formula, space group, case, theory, average DOS within approximately ±0.2 eV of the Fermi level [states/eV per atom], total energy per atom referenced to zero strain [meV per atom], stress along the uniaxial loading direction (positive for tension) [GPa]
ordered Hf0.25Zr0.75N, "C2/m, no. 12", under uniaxial strain of +2.4% in the [010] direction, DFT-PBEsol, 0.314, 7.423, 8.504